Formula  Space group  Case  Theory  ΔE_hydrolysis (to H2Te) [eV per H₂O]
SnZrTe4  Cmc21, No. 36  anion: Te  HSE06+D3  0.02
BaCuScTe3  Cmcm  anion: Te  DFT (r2SCAN)  -0.69
Ga2SiTe  I-42d  anion: Te  r²SCAN+rVV10  -0.35
In3Hg2Ag3Te8  P-4, No. 81  anion: Te  r²SCAN+rVV10  0.34